compound	space group	case	method	remark	result
ZrFe5Ga7	C2, #5	Va_Ga⁰ defect (next to 4 Fe and 6 Ga), calculated in a cell of 26 atoms	r²SCAN+rVV10	-	electronic DOS in a window of about ±0.4 eV centered on the Fermi energy 0.498 states/eV per atom; spin polarization around the Fermi energy -20.22 %; cell spin magnetic moment 23.25 Bohr magnetons; largest on-site spin moment 2.713 Bohr magnetons
Ta4Se3S5	Cm	-	HSE06+D3(BJ)	-	electronic DOS in a window of about ±0.4 eV centered on the Fermi energy 0.364 states/eV per atom; mixing energy relative to TaS2 and TaSe2 in the R-3m structure 1.515 meV atom⁻¹
ScIr2Co	C2/m, #12	-	PBEsol	-	magnetic moment per atom 0.15 μB/atom
orthorhombic Cd2SnO4	-	substitutional vanadium impurity at the Sn site, 1/4 substitution	HSE06	-	computed largest spacing between adjacent energy levels near the Fermi level 2.055 eV; computed energy gap between occupied and unoccupied states 2.055 eV; cell spin magnetic moment 1 Bohr magnetons; largest on-site spin moment 0.861 Bohr magnetons
Ti2Cu3Al	P63/mmc	-	EAM (force field)	-	V/N 14.4 A^3/atom
AlNbO4	P2/c, #13	Va_Al⁰ defect, calculated in a cell of 48 atoms	LDA	-	cell spin magnetic moment 3 Bohr magnetons; largest on-site spin moment 0.402 Bohr magnetons
La2Fe2Al2C	C2/m, #12	(010) surface, thickness t = 8.4 Å	HISS+SOC	doubtful: it includes the strain energy of another functional's geometry	γ_surf 1.65 J/m^2
BeZnS2	Pmn21	(010) surface, 14.5 Å film	HSE12s	-	valence band maximum below the vacuum level 6.71 eV
Pt2CuZn	I4/mmm, #139	(100) surface, thickness t = 4.0 Å	HSE06	-	electronic DOS in a window of about ±0.2 eV centered on the Fermi energy 0.328 states/eV per atom
Ba3ScNb2O9	P-3m1, #164	-	optB86b-vdW	-	electronic DOS in a window of about ±0.4 eV centered on the Fermi energy 0.207 states/eV per atom
Ba5Ga	P4/mmm	(110) surface, 8.8 Å film	r2SCAN	-	average distance from each atom to its closest neighbor 3.911 Å; distance between the top and bottom atomic planes of the slab 6.495 Å; minimum nearest-neighbour distance 3.396 Å
Cu4GaP10	R3m, #160	Va_Cu⁰ defect (4-fold site), relative to the pure elements, supercell of 30 atoms	r2SCAN	-	formation enthalpy 2.08 eV